Calculated properties

compound  symmetry  system  theory  remark  Zr-91 spin-dipolar hyperfine constant A_dip (A∥ = A_iso + 2A_dip) [MHz]
monoclinic zirconia  P2₁/c  complex formed by silicon at the zirconium position and strontium at the zirconium position (Si_Zr–Sr_Zr), charge -1, spin 1/2, about C1 symmetry, nucleus: Zr with 7 O at 2.08 to 2.27 Å, 2.27 Å from the atom with the most spin  r2SCAN on HSE06 geometries  this charge is never the stable one; the isotropic part lacks core polarization; in a test radical the isotropic part was over 25% off the all-electron value  -0.38
HZO  Pc  complex formed by lanthanum at the hafnium position and lanthanum at the zirconium position (La_Hf–La_Zr), polar orthorhombic phase, Hf and Zr in alternate (001) planes, charge -1, spin 1/2, about C1 symmetry, nucleus: Zr with 7 O at 2.03 to 2.26 Å, 2.26 Å from the atom with the most spin  HSE06  this charge is never the stable one; the defect's images may have set the spin's place; the isotropic part lacks core polarization  -0.50